When ordered Ba1.75Sr1.25MoN4 (space group P2_1, #4) is calculated with hybrid DFT (HSE06), the computed bandgap energy is 3.07 eV.

We ran DFT (r2SCAN) on Au3Sr2Sb (space group Fmmm, #69) and found that its bare Drude plasma energy is 3.21 eV, its lowest unscreened intraband plasma energy over electric-field directions is 0.90 eV, its position of the lowest plasmon resonance is 9.10 eV, its localised surface plasmon Q factor (−ε1/ε2) for 633 nm light is 0.19, its solar absorptance of an opaque sample is 50 % and its VLT (10 nm film) is 38 %.

We ran DFT (r2SCAN) on the 119Sn Mössbauer spectrum of Sn2SrGe2 (space group P-3m1, #164) and found that its δ(Sn) relative to CaSnO3 or SnO2 is 2.50 mm/s, its quadrupole splitting ΔEQ of Sn is 0.40 mm/s, its Sn-site Vzz is -4.81 ×10²¹ V/m² and its Sn-site field-gradient asymmetry parameter is 0.00.

When BaSr2RuO5 (space group Immm) is calculated with DFT (r2SCAN), the density of states at the Fermi energy is 0.10 per eV per atom.

When GaBa2AsP (space group Pmmn, #59) is calculated with r2SCAN+rVV10, the average QTAIM charge of Ba is 1.30 e, the average QTAIM charge of Ga is 0.18 e, the average QTAIM charge of As is -1.47 e and the average QTAIM charge of P is -1.31 e.

We ran r2SCAN+rVV10 on FrP7 (space group Pbcm) and found that its E_hull is 0.0 meV atom⁻¹, its crystal density is 3.40 g/cm³ and its ΔEf with SOC is -0.243 eV per atom.

When AgNi4Zr (space group F-43m, #216) is calculated with DFT (r2SCAN), the ε′(633 nm) is -12 and the imaginary part of the dielectric function at 633 nm is 22.

We ran r2SCAN+U on NiCaF5 (space group C2/c, #15) and found that its me* is 5.20 m_e.

When VMnLiF6 (space group P4_2nm, #102) is calculated with r2SCAN+U, the elastic stiffness constant C11 is 99.4 GPa, the elastic stiffness constant C12 is 69.1 GPa, the elastic stiffness constant C13 is 52.1 GPa, the elastic stiffness constant C33 is 136 GPa, the elastic stiffness constant C44 is 22.1 GPa and the elastic stiffness constant C66 is 60.8 GPa.

When ordered K0.25Li0.75PaO3 (space group Im-3, #204) is calculated with r2SCAN shifted to the HSE06 gap+SOC, the refractive index extrapolated to infinite wavelength is 1.97, the optical dielectric constant is 3.88, the refractive index at 589 nm is 2.01, the Abbe number is 37, the direct optical absorption onset E_onset at 1 μm⁻¹ is 4.93 eV and the computed optical absorption onset relative to Eg is 0.38 eV.

When C9H8N2S5 (space group P-1, #2) is calculated with r2SCAN+rVV10, the mh* along [101] is 3.7 m_e and the mh* at 9° from [10−1] is 8.8 m_e.

We ran DFT (r2SCAN) on Ga2Ni4Mg3 (space group C2/m, #12) and found that its modulus of rigidity (G) is 37.0 GPa, its Young's modulus of elasticity is 96.9 GPa, its Poisson ratio is 0.31, its crystal density is 5.49 g/cm³, its bulk modulus of elasticity is 78.3 GPa and its universal anisotropy is 1.0.